Computed values

Formula & Symmetry & System & Theory & Workfunction [eV] \\
\hline
CaN2 & I4/mmm & (110) surface & r2SCAN & 2.1 \\